| Compound | System | Method | Remark | Result |
|---|---|---|---|---|
| a-SiO2 terminated by OH at an areal density of 4.1 nm⁻² | band of the antisymmetric N-C stretch of CH2 bonded to C and N (mixed with the skeletal bend at CH2 bonded to two C; 2 modes per cell) at the reacting site after the step O-H* + SiMe3(NC4H8) → O-SiMe2(NC4H8)* + CH4, cell area 1.5 nm² | r²SCAN+rVV10 | such values missed their lab check in r2SCAN+rVV10; one small patch, and a learned potential made the glass; the product may have lower forms | harmonic wavenumber (intensity-weighted mean) 1060 cm-1 |
| bare amorphous InGaZnO4 | band of the rock of CH3 bonded to Ga (2 modes per cell) at the reacting site after the step AlMe2* → AlMe* + Me* (earlier: AlMe3 monomer dissociates at its bond to Me), 1.2 nm² cell | rev-vdW-DF2 | such values missed their lab check in r2SCAN+rVV10; one small patch, and a learned potential made the glass; the product may have lower forms | harmonic wavenumber (intensity-weighted mean) 750 cm-1 |
| β-phase Si3N4 (0001) surface with areal densities of 6.0 NH2/nm² and 6.0 NH/nm² | band of the wag of NH2 bonded to Si (one mode per cell) at the reacting site before the step N-Hf(NH2)(NMe2)2* + NH3 → N-Hf(NH2)2(NMe2)* + HNMe2 (earlier: Hf(NMe2)4 binds at N-H and loses NMe2 as HNMe2, then NH3 replaces the grafted group's NMe2 with NH2, releasing HNMe2), cell area 1.5 nm² | rev-vdW-DF2 | such values missed their lab check in r2SCAN+rVV10; less sure, as it couples to atoms that were held | harmonic wavenumber 710 cm-1 |
| clean Ru(0001) | band of the Ru-C stretch of C bonded to O and Ru (one mode per cell) at the reacting site before the step W(CO)5* → W(CO)4* + CO* (earlier: W(CO)6 dissociates at its bond to CO), cell area 1.0 nm² | DFT (PBEsol) | such values missed their lab check in r2SCAN+rVV10 | harmonic wavenumber 491 cm-1 |